Calculated properties

* CH3C(CH3)NH(a) → CH3C(CH2)NH(a) + H(a) on HfN(100)-Hf/N: r2SCAN+rVV10//rev-vdW-DF2 (remark: the same calculation in rev-vdW-DF2 missed its lab check; the barrier may be far too high, as the path may not begin at the reactant's lowest pose) activation barrier from the adsorbed reactant 1.19 eV, energy of the transition state relative to the gas-phase reactant -1.04 eV
* InGaZnO4 in P2/m, (Sn_In + N_O) complex, with its cations ordered, on the In site with 6 O neighbours at a mean 2.19 Å and the O site with 3 In + 1 Zn neighbours at a mean 2.12 Å, net spin 2 μB at charge +2 and 1 μB at charge +1, in a metastable form at charge +1: DD-r2SCAN (remark: one charge is never the lowest (negative U); the pair isn't bound at some charges) transition level above valence band (+2/+1) 0.99 eV, transition level below conduction band (+2/+1) 3.09 eV
* the aqueous oxidation of the Si-Si bond of Si(SiH3)3-SiH3 (a cluster model of silicon) by H2O2 with NH3, 3 further explicit waters, etchant at 1 mol/L, its parts already together, multistep oxidation: ωB97M-V/SMD//B3LYP-D4 (remark: this method missed its lab check; the vibrations don't confirm a saddle) Gibbs energy of the first transition state relative to the separated reactants (Si-O forms, 25 °C) 61.2 kJ/mol
* monoclinic HfO2, (Si_Hf + Si_Hf) complex, in its lowest form at each charge: HSE06 (remark: not checked against measurements) relaxation volume (charge -2, Fermi level at the valence band top) 5.1 Å³, relaxation volume (charge -2, Fermi level at the conduction band bottom) 5.0 Å³, slope of the formation energy with tensile biaxial strain in the (001) plane (charge -2, Fermi level at the valence band top) 1 meV/%, slope of the formation energy with tensile strain under uniaxial stress along [100] (charge -2, Fermi level at the valence band top) -109 meV/%
* Nb4N3 in I4/mmm, vacancy-assisted palladium migration, on Nb's site, paired with a vacancy of Nb: PBEsol on r2SCAN geometries (remark: not checked against measurements; activation energies built on it missed their lab check) migration barrier (within the (001) plane) 3.42 eV, upper bound on the migration barrier (in all three dimensions) 3.90 eV, top of the highest hop in which the guest moves (above the lowest guest-vacancy pair) 1.62 eV
* HfO2, tetragonal, S.G. P42/nmc, cation sites 12.5% Al and 6.25% Mo, stress-free, one quasi-random Hf26Al4Mo2O64 cell: r2SCAN+rVV10 (remark: this method missed its lab check; the tetragonal cell is distorted, and is tetragonal only on average) mean static permittivity (at fixed strain) 28.2, lowest principal static permittivity (at fixed strain) 18.1, middle principal static permittivity (at fixed strain) 30.2, highest principal static permittivity (at fixed strain) 36.4
* cyclo[CH2CH2CH2CH2CHCH]* → cyclo[CH2CH2CH2CHCHCH]* + H* step on tetragonal MoSi2(110) (Mo/Si termination): optB88-vdW//rev-vdW-DF2 (remark: the same calculation in rev-vdW-DF2 missed its lab check) activation barrier from the adsorbed reactant 0.84 eV, energy of the transition state relative to the gas-phase reactant -0.45 eV
* α-cristobalite SiO2(101) with a single-silanol density of 4.9 nm⁻², band of the torsion of OH bonded to Si (mixed with the wag of NH2 bonded to N and Ru; one mode per cell) at the reacting site after the step O-Ru(EtCp)* + N2H4 → O-Ru(NHNH2)* + EtCpH (earlier: Ru(EtCp)(dmpd) binds at O-H and loses dmpd as Hdmpd; dmpd = 2,4-dimethylpentadienyl), 1.6 nm² cell: r2SCAN+rVV10 (remark: the product may have lower forms) share of the named motion in the band 51 %
* cristobalite-like GeSe2 in I-42d, Te on Se's site: r2SCAN+rVV10 with HSE06 band edges (remark: may be too deep) transition level above valence band (0/-2) 2.03 eV, transition level below conduction band (0/-2) 0.35 eV
* ZrF4 in the amorphous phase, reaction Zr* + 4 F* + CO(g) → Zr vacancy + ZrF4(CO)(g) at a top Zr atom (originally bonded to 6 F), 1.39 nm² cell: RPBE//r2SCAN+rVV10 (remark: not checked against measurements; one site of one small amorphous model) overall reaction energy per atom removed 1.23 eV
* pristine (1-102) facet of α-phase Al2O3, C atom (bonded to O and 2 C; one of 2 alike) of intact adsorbed acetylacetone (enol), coverage 0.82 per nm²: r2SCAN ΔSCF on r2SCAN+rVV10 geometries (remark: not checked against measurements; at best metastable, as a reacted form is lower) initial-state part of the C 1s shift (relative to C bonded to O and 2 C in gaseous Hacac, C-O 1.25 Å, C-C 1.43 to 1.50 Å) 1.81 eV
* tetragonal SrTiO3 in I4/mcm, (H_i + Al_Ti) complex, charge +1, spin 1/2, about C1 symmetry, nucleus: Sr with 1 H at 2.44 Å and 11 O at 2.54 to 2.87 Å, 2.85 Å from the atom with the most spin: HSE06 (remark: some of the distortion may be the host's own; the sign means little, as η is near 1) quadrupole coupling eQVzz/h of ⁸⁷Sr 13.0 MHz, field-gradient asymmetry η 0.98
* the aqueous cleavage of the Si-O bond of Si(NH2)2(OH)-OSiH3 (a cluster model of silicon oxynitride) by H2F3⁻, 3 further explicit waters, etchant at 1 mol/L, an alternative to the lowest path found, associative path: PBE0-D3(BJ)/SMD//B3LYP-D4 (remark: this method missed its lab check) Gibbs energy barrier at 25 °C (largest rise from the reactants or any minimum reached first) 96.5 kJ/mol
* a-In–Ga–Zn–O with cation ratio In:Ga:Zn = 10:1:1, O atom (bonded to 4 In; 3.31 Å from the defect) at an O vacancy (charge 0; the missing O was bonded to 3 In and 1 Ga; nearest metals Ga at 1.7 Å, In at 1.9 Å, In at 2.4 Å, In at 2.9 Å and In at 3.5 Å): r2SCAN (remark: not checked against measurements; a learned potential made the glass; with the core hole its sign may differ) initial-state O 1s binding-energy shift (relative to its element's mean in the defect-free film) 0.37 eV, initial-state O 1s binding-energy shift (relative to the same atom without the defect) 0.07 eV
* free-standing (001) slab of monoclinic (P21/c) Hf0.5Zr0.5O2 with 6 cation layers, Hf and Zr in alternate planes, 2×1 cell, bare, doped with 2 Gd for Hf and 1 O vacancy per 53 Å² cell, dopants in the outermost cation layer at the face with the lower vacuum level before doping: r2SCAN+rVV10 (remark: not checked against measurements) solution energy (taking up bixbyite Gd2O3 and giving off monoclinic HfO2) -0.294 eV per Gd, change on doping in the vacuum-level step (face with the higher vacuum level before doping minus face with the lower vacuum level before doping) 0.76 eV
* pristine W(110) slab, band of the antisymmetric W-C stretch of C bonded to O and three W (mixed with the skeletal bend at C bonded to O and three W; the lower in wavenumber of 2 such; one mode per cell) at the reacting site after the step Mo(CO)6 → Mo(CO)5* + CO*, 1.1 nm² cell: PBEsol (remark: the product may have lower forms) mean length of the stretching bonds 2.318 Å
* amorphous ternary oxide containing indium and gallium in a mole ratio of 1 to 1, O atom (neighbours In at 2.13 Å (which has 6 O), In at 2.14 Å (5 O), In at 2.16 Å (6 O)), defect-free, quenched sample 5: HSE06 ΔSCF on r2SCAN geometries (remark: not checked against measurements; a learned potential made the glass) core-level O 1s binding-energy shift (relative to its element's mean in the defect-free film) -0.63 eV
* one Sr interstitial in porous carbon-doped oxide (SiCOH) with a methyl-to-Si ratio of 2/3, charge +1, Fermi level at mid-gap, mean over cells' lowest sites: HSE06 on r2SCAN geometries (remark: not checked against measurements; the glass is a bond-switching model) solution energy (against a free Sr atom) -2.10 eV
* a-In–Ga–Zn–O with cation ratio In:Ga:Zn = 1:3:6, In atom (bonded to 5 O; 3.53 Å from the defect) at an O vacancy holding two H (charge 0; as two H on metals; the missing O was bonded to 4 Zn; nearest metals Zn at 1.8 Å, Zn at 2.1 Å, Zn at 2.4 Å, Zn at 2.8 Å and Ga at 3.4 Å): r2SCAN (remark: not checked against measurements; a learned potential made the glass; with the core hole its sign may differ) initial-state In 1s binding-energy shift (relative to its element's mean in the defect-free film) -0.10 eV, initial-state In 1s binding-energy shift (relative to the same atom without the defect) 0.13 eV
* Au_6/CoSi2(111) (bare, Si-Co-Si-terminated), unreacted with the surface: RPBE (remark: the same calculation in r2SCAN+rVV10 missed its lab check; the heaped form may be barely stable, or a saddle) energy of the heaped or upright form less the flat-lying form 0.07 eV
* otherwise clean (001) surface of InAs in the β2(2×4) structure, reaction PH3(g) + Cl* → PH2* + HCl(g) (exchange with a surface group; the molecule's H atom bonds to the surface group's Cl atom, and the rest of the molecule stays on the surface) at a surface In atom at the trench's edge, a neighbouring As bears H, 2.96 nm² cell: RPBE//r2SCAN+rVV10 (remark: not checked against measurements; the saddle may be that of another motion) activation barrier (from the adsorbed state) 1.25 eV, transition-state energy (relative to the separated reactants) 1.07 eV, reverse barrier (from the adsorbed products) 0.01 eV, overall barrier (largest rise from any state to a later one, desorption included) 1.31 eV
* aqueous conversion of [Cu(H2P2O7)(H2O)2]⁻ (distorted T-shaped, singlet, ligand bound by 1 phosphoryl O, protonated at phosphoryl O ×2) to [Cu(H2P2O7)(H2O)]⁻ (T-shaped, singlet, ligand bound by 2 phosphoryl O, protonated at phosphoryl O ×2), balanced by liquid water; ligand, in any protonation state: pyrophosphate: LC-ωPBE-D3(BJ)/SMD//B3LYP-D4 with no outer waters (remark: not checked against measurements) standard Gibbs energy change at 25 °C -10.0 kJ/mol
* gaseous CoMe(CO)4, name: tetracarbonyl(methyl)cobalt: G0W0@ωB97X-D3(BJ)//ωB97X-D3(BJ) (remark: not checked against measurements) binding energy of occupied level 1 (counted from the highest, with levels of like energy grouped) 8.4 eV, binding energy of occupied level 2 (counted from the highest, with levels of like energy grouped) 9.7 eV, binding energy of occupied level 3 (counted from the highest, with levels of like energy grouped) 10.1 eV, binding energy of occupied level 4 (counted from the highest, with levels of like energy grouped) 13.6 eV, binding energy of occupied level 5 (counted from the highest, with levels of like energy grouped) 15.0 eV, binding energy of occupied level 6 (counted from the highest, with levels of like energy grouped) 15.2 eV
* KTaO3 in Pm-3m, cubic perovskite structure, in tension along [110], other stresses relaxed: r2SCAN (remark: run without spin, though a magnetic state lies lower at the highest stress; past the first instability in r2SCAN) transverse strain (along [001], at 45% tensile strain) -3.0 %